- SrGa4(112) (space group I4/mmm): RPBE (remark: on (112), N next to Sr, H to Ga and Sr) dissociative adsorption barrier of gas-phase NH3 (RPBE) 1.16 eV, dissociation barrier of adsorbed NH3 (RPBE) 1.69 eV, ETS for NH3 dissociation in RPBE 1.156 eV
- EuZn5(10-10) (space group P6/mmm): RPBE (remark: on the EuZn side of (10−10), N next to Eu, H to Eu and Zn) dissociative adsorption barrier of gas-phase NH3 (RPBE) 0.55 eV, dissociation barrier of adsorbed NH3 (RPBE) 1.08 eV, ETS for NH3 dissociation in RPBE 0.546 eV, RPBE dissociative adsorption energy of NH3 (adjacent fragments) -0.63 eV
- CuAu-ordered InAlAs2(112) (space group P-4m2): RPBE (remark: on (112), N next to Al, H to As) dissociative adsorption barrier of gas-phase NH3 (RPBE) 0.06 eV, dissociation barrier of adsorbed NH3 (RPBE) 1.10 eV, ETS for NH3 dissociation in RPBE 0.061 eV, RPBE dissociative adsorption energy of NH3 (adjacent fragments) -0.32 eV